Computed values

Formula	Symmetry	System	Theory	Result
BaMgAg₂V₂O₈	P3̄	+0.8% uniaxial deformation along [0001]	PBE0	computed smallest direct gap 5.389 eV
ordered W₀.₅Mo₀.₅Se₀.₂₅Te₁.₇₅	Cm	(100)-plane biaxial strain: -1%	hybrid DFT (HSE06)	computed band gap 1.19 eV